Q: What does derived from the RPA on formation and cohesion (on PBEsol's orbitals) give for L10 TiGa?
A: The formation energy of a compound per Ga atom by the RPA is -1.03 eV.